Compound; System; Theory; Remark; Initial-state Si 2p core-level binding energy shift relative to the pristine crystal for an atom 3.4 Å from the defect center [eV]; Initial-state Si 2p core-level binding energy shift relative to the pristine crystal for an atom 3.5 Å from the defect center [eV]
4H-carborundum; substitutional fluorine impurity at the carbon site next to antisite silicon on the carbon sublattice, 4H, q = +3, C site (4 × Si at 1.89 Å); r2SCAN; "such values missed their lab check; the frozen core may make Si's shifts 10 to 20% too large"; 1.30; 0.51